Calculated properties

With EAM (force field), we obtain for Co3Pt2Al3 [R-3m] a volume of 13 Å³ per atom. With PET-OMat-S (machine-learned potential), we obtain for Ti3Co3RuAl [C2221] a volume of 13 Å³ per atom. Calculations on Cu8Al [I4/mmm] with GFN1-xTB (tight binding) yield a volume of 14 Å³ per atom. With rev-vdW-DF2, we obtain for tetragonal Fe<sub>2</sub>Al<sub>3</sub> [I4/mmm, #139] a volume of 12 Å³ per atom. Calculations on orthorhombic In<sub>2</sub>AlBN<sub>4</sub> [Amm2, #38] with TPSS yield a volume of 12 Å³ per atom. Calculations on tetragonal CdSc<sub>2</sub>Zr [P4/mmm, #123] (+1.5% (001) biaxial strain) with PET-OMat-S (machine-learned potential) yield a volume of 23 Å³ per atom. With HSE03, we obtain for monoclinic NbP<sub>2</sub> [C2/m, #12] (+2% (001) biaxial strain) a volume of 16 Å³ per atom. Calculations on tetragonal EuNiSn<sub>3</sub> [I4mm, #107] (-0.8% (001) biaxial strain) with PET-OMat-S (machine-learned potential) yield a volume of 24 Å³ per atom.